DFT results

3C-SiC (F-43m, no. 216), H interstitial defect (H_i), charge -1, no free-carrier scattering, 1e20 defects/cm³ by PBEsol (partly with r²SCAN force constants) + T-matrix and Boltzmann transport (remark: the same calculation in r2SCAN missed its lab check on dopants that give free carriers; the defect's scattering is probably a little low; may not be converged in the phonon mesh) → lattice thermal conductivity reduction at 300 K 33 %, increase in thermal resistivity at 300 K 1.0 m K/kW
Ge, substitutional Cd impurity (Cd_Ge), charge -2, no free-carrier scattering, 1e20 defects/cm³ by HSE06 (partly with r²SCAN force constants) + T-matrix and Boltzmann transport (remark: the same calculation in r2SCAN missed its lab check on dopants that give free carriers) → lattice thermal conductivity reduction at 300 K 40 %, increase in thermal resistivity at 300 K 10 m K/kW
diamond (C), As interstitial defect (As_i), charge +1, 2 unpaired electrons, no free-carrier scattering, 1e20 defects/cm³ by r²SCAN + T-matrix and Boltzmann transport (remark: this method missed its lab check on dopants that give free carriers; leaves out scattering by the defect's spin or reorientation) → lattice thermal conductivity reduction at 300 K 84 %, increase in thermal resistivity at 300 K 2.2 m K/kW